DFT results

Compound  Symmetry  System  Method  ΔEf [eV/atom]  measured
Sc(OH)3  R-3  -  r²SCAN+rVV10  -2.10  Sc(OH)3 (Im-3): formation enthalpy = -1363.6 kJ/mol (298 K)
Sc3Sn  Pm-3m  -  DFT-r2SCAN  -0.50  -
Cs4Au4Hg  P-3m1  -  DFT-PBE  -0.25  -
Li4Eu3Sb4  Immm  -  r²SCAN+rVV10  -1.05  -
CsInO2  R-3m  -  r²SCAN+rVV10  -1.72  -
Zr3ON2S2  R-3m  -  r²SCAN+rVV10  -2.30  -
CsRbPbI6  F-43m  -  r²SCAN+rVV10  -0.95  -
ZrFe3Co2  Imm2  -  DFT-r2SCAN  -0.15  -
HfOsAs  P-62m  -  DFT-r2SCAN  -0.62  -
Li2SiAs2  Cc  -  DFT-r2SCAN  -0.54  -
CdZnNCl  Pnma  -  DFT-r2SCAN  -0.49  -
Sr4Fe3SnO12  R-3  -  r²SCAN+U  -2.29  -
SnF3  Imma  -  DFT-PBE  -2.35  -
PdTiF6  R-3  -  DFT-r2SCAN  -2.83  -
Li2PbO2  Imm2  -  DFT-r2SCAN  -1.60  -
Ba2LaNbO6  C2/m  -  DFT-PBE  -3.02  -
La2GeAs  I4_1/amd  -  DFT-r2SCAN  -1.27  -
MnCuZn  P-3m1  -  DFT-r2SCAN  -0.07  -
LiVMoO4  Imma  no spin  DFT-r2SCAN  -2.17  -
α-Eu2GeS4  -  -  DFT-r2SCAN  -1.55  -
Y2O2Te  I4/mmm  -  DFT-r2SCAN  -3.25  -
Sr2Sb2O2S3  C2/m  -  DFT-r2SCAN  -1.71  -
NaMn2O4  C2/m  -  DFT-PBE  -1.73  -
TlBiSBr2  P21/m  -  rev-vdW-DF2  -0.65  -